Simulation summary

PdTe$_{2}$O$_{5}$ (C2/c), substitutional niobium on the tellurium site, 1/8 substitution; DFT-r2SCAN; substitution energy E$_{sub}$ -4.5 eV
SrLaAsS (R3m); SCAN (remark: doubtful: it includes the strain energy of another functional's geometry); E$_{f}$ -2.1 eV atom⁻¹